Simulation summary

Within HSE06 with spin-orbit coupling, Lu$_{2}$SiBr$_{2}$ (P-3m1, no. 164) is found to have an inversion energy by HSE06 (negative if inverted) of 0.88 eV, a band gap by HSE06 with spin-orbit coupling of 0.28 eV and a topological band gap by HSE06 of 0.00 eV.

Within r²SCAN+rVV10, averaged at 300 K, silver tungsten sulfide (Ag$_{2}$WS$_{4}$) (I-42m, no. 121) is found to have a mean hole mass of 1.16 mₑ.

Within r2SCAN meta-GGA, ZrZnGaAl intermetallic (I4/mmm, no. 139) is found to have a density of 6.19 g/cm³, a cohesive energy of 3.86 eV/atom and a states at Fermi level of 0.296 per eV per atom.

ThAuAl intermetallic (P-62m, no. 189) was studied in r2SCAN meta-GGA, where its magnetic moment equals 0.0 μB/atom.

Ta$_{6}$AuAl intermetallic (Pm-3, no. 200) was studied in r2SCAN meta-GGA, where its magnetic moment equals 0.0 μB/atom.

SrRhTl3 (I4mm) was studied in r2SCAN meta-GGA, where its volume equals 28 Å³/atom.

Within r2SCAN meta-GGA, Be$_{2}$VO$_{3}$F$_{3}$ (C2, no. 5) is found to have a density of 2.57 g/cm³, an energy above competing phases of 10 meV/atom and a cohesive energy of 5.64 eV/atom.

silver telluride (AgTe$_{2}$) (Pa-3, no. 205) was studied in r2SCAN meta-GGA, where its formation energy equals 0.0 eV/atom.

Within r2SCAN meta-GGA, K$_{2}$TaSbO$_{6}$ (Fm-3m, no. 225) (temperature: 300, grain: 20) is found to have a lattice thermal conductivity in its best direction at 300 K by the Boltzmann equation in r2SCAN of 18.24 W/(m K), a mean lattice thermal conductivity with one isotope of each element at 300 K by the Boltzmann equation in r2SCAN of 18.42 W/(m K), a share of the heat-carrying phonons' scattering that is by four-phonon collisions at 300 K by the Boltzmann equation in r2SCAN of 8 % and a free path beyond which half of the heat is carried at 300 K by the Boltzmann equation in r2SCAN of 39.8 nm.

Within HSE06 hybrid DFT, CsMgBr3 (Pm-3m) is found to have a calculated least direct gap of 4.12 eV.

Within r2SCAN meta-GGA, Nb$_{2}$BP$_{2}$O$_{10}$(PO$_{4}$) (P1, no. 1) is found to have a volume of 13 Å³/atom.

Within DFT (PBE), Li$_{3}$Ir intermetallic (Fm-3m, no. 225) is found to have a density of 6.64 g/cm³, an energy above competing phases of 170 meV/atom, a cohesive energy of 2.99 eV/atom and a states at Fermi level of 0.20 per eV per atom.

CaSn(AsO$_{4}$)$_{2}$ (C2/m, no. 12) was studied in r2SCAN meta-GGA, where its density equals 4.46 g/cm³, its energy above competing phases equals 36 meV/atom and its cohesive energy equals 4.70 eV/atom.

scandium chloride (ScCl$_{3}$) (R-3, no. 148) was studied in r²SCAN+rVV10, where its lowest optical vibration equals 86 cm⁻¹ and its highest vibration at Γ, with the longitudinal shift equals 397 cm⁻¹.

Within PBEsol with the coupling to phonons, Li$_{2}$CdTl intermetallic (Fm-3m, no. 225) is found to have a Sommerfeld coefficient γ of 4.46 mJ/(mol K²).

tetragonal ZrOS (P4/nmm) was studied in r2SCAN meta-GGA, where its electron effective mass equals 0.43 m_e.

Within r²SCAN, at 300 K with vibrations, niobium beryllium boride (NbBeB) (I4$_{1}$md, no. 109) is found to have a volume at 300 K with vibrations by r2SCAN of 10.16 Å³ per atom.

Experiment gives BiSe (hexagonal, P-3m1) a density of 8.4 g/cm³. bismuth selenide (BiSe) (Fm-3m, no. 225) was studied in r²SCAN+rVV10, where its density equals 8.45 g/cm³, its energy above competing phases equals 215 meV/atom, its cohesive energy equals 2.77 eV/atom and its states at Fermi level equals 0.74 per eV per atom.

Within DFT (PBEsol), ThRu2SiC (Cmcm) is found to have a volume of 15 Å³/atom.

Within r2SCAN meta-GGA, ScMg$_{2}$ intermetallic (I4/mmm, no. 139) is found to have a volume of 23 Å³/atom.

Rb$_{2}$NaMg$_{3}$Bi$_{3}$ intermetallic (P-6, no. 174) (temperature: 300) was studied in Boltzmann equation in PET-MAD, on a structure that the potential relaxed and DFT didn't, where its mean lattice thermal conductivity at 300 K by the Boltzmann equation in a learned potential equals 0.93 W/(m K), its lattice thermal conductivity in its best direction at 300 K by the Boltzmann equation in a learned potential equals 1.75 W/(m K), its lattice thermal conductivity in its worst direction at 300 K by the Boltzmann equation in a learned potential equals 0.53 W/(m K), its ratio of the best direction's lattice thermal conductivity to the worst's at 300 K by the Boltzmann equation in a learned potential equals 3.33, its mean lattice thermal conductivity with one isotope of each element at 300 K by the Boltzmann equation in a learned potential equals 0.94 W/(m K) and its mean width of the phonons, as a share of their frequency, at 300 K by the Boltzmann equation in a learned potential equals 2.2 %.

PdIn (Pm-3m) was studied in DFT (PBEsol), where its phonon-limited resistivity at 300 K along the best direction equals 11.90 μΩ cm, its ratio of the highest to the lowest resistivity by direction equals 1.00, its phonon-limited resistivity at 77 K by Ziman's formula equals 2.65 μΩ cm, its rise of the phonon-limited resistivity with temperature at 300 K equals 0.34 % per K, its Drude lifetime of the electrons at 300 K equals 6.8 fs and its plasma energy in PBEsol equals 7.80 eV.

HgTi$_{2}$Si$_{2}$N$_{5}$ (P3m1, no. 156) was studied in r²SCAN+rVV10, where its magnetic moment equals 0.0 μB/atom.

KZnAs (P63/mmc) was studied in r2SCAN meta-GGA, where its electronic permittivity equals 8.36, its lowest optical vibration equals 48 cm⁻¹, its highest vibration at Γ, with the longitudinal shift equals 268 cm⁻¹ and its frequency of K in step with its own copies equals 111 cm⁻¹.